Computed values

Within HSE06, KMnO2 (Pmmn) is found to have a magnetic moment per atom of 0.00 Bohr magnetons per atom.

Ba3MgNb2O9 (P-3m1) was studied in PBE, where its magnetic moment per atom equals 0.00 Bohr magnetons per atom.

Within HSE06, tetragonal Be<sub>2</sub>ZnN<sub>2</sub> (P-4m2, no. 115) is found to have a magnetic moment per atom of 0.00 Bohr magnetons per atom.

orthorhombic Pb<sub>2</sub>CsBr<sub>5</sub> (Cmmm, no. 65) was studied in r2SCAN+rVV10, where its magnetic moment per atom equals 0.00 Bohr magnetons per atom.

Within r2SCAN, monoclinic CrLiH<sub>2</sub> (C2/m, no. 12) is found to have a magnetic moment per atom of 0.00 Bohr magnetons per atom.

trigonal Sc<sub>2</sub>Cs<sub>3</sub>Br<sub>9</sub> (P-3m1, no. 164) was studied in r2SCAN+rVV10, where its magnetic moment per atom equals 0.00 Bohr magnetons per atom.

LiOH·H2O (C2/m) was studied in HSE06+D3, where its magnetic moment per atom equals 0.00 Bohr magnetons per atom.

Within r2SCAN, CeRu2Al (Fm-3m) is found to have a magnetic moment per atom of 0.00 Bohr magnetons per atom.

Cs2TlBiBr6 (C2/m) was studied in r2SCAN+rVV10, where its magnetic moment per atom equals 0.00 Bohr magnetons per atom.

Within r2SCAN, Cs3AuS2 (R-3c) is found to have a magnetic moment per atom of 0.00 Bohr magnetons per atom.

Within r2SCAN+rVV10, cubic GaInCs<sub>2</sub>Br<sub>6</sub> (Fm-3m, no. 225) is found to have a magnetic moment per atom of 0.00 Bohr magnetons per atom.

monoclinic CdHgO<sub>2</sub> (Cm, no. 8) was studied in HSE06, where its magnetic moment per atom equals 0.00 Bohr magnetons per atom.

Within r2SCAN+U, rhombohedral silver vanadium trioxide (R-3, no. 148) is found to have a magnetic moment per atom of 0.00 Bohr magnetons per atom.

cubic MnLa<sub>2</sub>GeO<sub>6</sub> (Fm-3m, no. 225) was studied in r2SCAN+U, where its magnetic moment per atom equals 0.00 Bohr magnetons per atom.

monoclinic AuBaLiC<sub>4</sub> (C2, no. 5) was studied in r2SCAN, where its magnetic moment per atom equals 0.00 Bohr magnetons per atom.

trigonal Ag<sub>2</sub>Tm<sub>5</sub>Na<sub>3</sub>Te<sub>10</sub> (P-3m1, no. 164) was studied in HSEsol (remark: 4f moments left out), where its magnetic moment per atom equals 0.00 Bohr magnetons per atom.

tetragonal Ni<sub>4</sub>Ta<sub>5</sub>P<sub>4</sub> (I4/m, no. 87) was studied in r2SCAN, where its magnetic moment per atom equals 0.00 Bohr magnetons per atom.

CuNbS3 (C2/m) was studied in r2SCAN+rVV10, where its magnetic moment per atom equals 0.00 Bohr magnetons per atom.

monoclinic Hf<sub>3</sub>Cs<sub>4</sub>Se<sub>14</sub> (C2/c, no. 15) was studied in r2SCAN+rVV10, where its magnetic moment per atom equals 0.00 Bohr magnetons per atom.

Within r2SCAN, tetragonal Ta<sub>2</sub>HfO<sub>6</sub> (P4<sub>2</sub>/mnm, no. 136) is found to have a magnetic moment per atom of 0.00 Bohr magnetons per atom.

Sr2Mn2SbAs3 (Imm2) was studied in r2SCAN+rVV10, where its magnetic moment per atom equals 0.00 Bohr magnetons per atom.

Within PBE, hexagonal pentavanadium trisilicide is found to have a magnetic moment per atom of 0.10 Bohr magnetons per atom.

Within r2SCAN+rVV10, W3Mo2Te6Cl6 (P31m) is found to have a magnetic moment per atom of 0.00 Bohr magnetons per atom.

quadruple perovskite Mn<sub>4</sub>Cu<sub>3</sub>EuO<sub>12</sub> was studied in r2SCAN (remark: the magnetic order is undecided), where its magnetic moment per atom equals 0.17 Bohr magnetons per atom.

YCuZnAs2 (P3m1) was studied in r2SCAN+rVV10, where its magnetic moment per atom equals 0.00 Bohr magnetons per atom.

Within HSE06, alpha-cristobalite germanium(IV) oxide (P4<sub>1</sub>2<sub>1</sub>2, no. 92) is found to have a magnetic moment per atom of 0.00 Bohr magnetons per atom.

orthorhombic Nb<sub>2</sub>Fe<sub>2</sub>O<sub>7</sub> (Imm2, no. 44) was studied in r2SCAN+U, where its magnetic moment per atom equals 0.00 Bohr magnetons per atom.

double perovskite NbLa<sub>2</sub>LiO<sub>6</sub> was studied in HSE06, where its magnetic moment per atom equals 0.00 Bohr magnetons per atom.

Within rev-vdW-DF2, rhombohedral Ta<sub>3</sub>Cs<sub>2</sub>I<sub>6</sub>Cl<sub>3</sub> (R-3, no. 148) is found to have a magnetic moment per atom of 0.00 Bohr magnetons per atom.

Within HSE06, tetragonal NeSrTa<sub>2</sub>O<sub>6</sub> (P4/mmm, no. 123) is found to have a magnetic moment per atom of 0.00 Bohr magnetons per atom.

rhombohedral Ti<sub>3</sub>ZrBa<sub>4</sub>O<sub>12</sub> (R3m, no. 160) was studied in r2SCANh, where its magnetic moment per atom equals 0.00 Bohr magnetons per atom.

Within r2SCAN, tetragonal YTlTe<sub>2</sub> (I4/mcm, no. 140) is found to have a magnetic moment per atom of 0.00 Bohr magnetons per atom.